Q: What does SCAN give for BaAs2Bi (C2/m, no. 12) (remark: doubtful: it includes the strain energy of another functional's geometry)?
A: The formation energy from the elements is -0.61 eV atom⁻¹.

Q: What does HSE give for Pb2AlTaO6 (Pmm2)?
A: The volume per atom is 12.2 A^3/atom.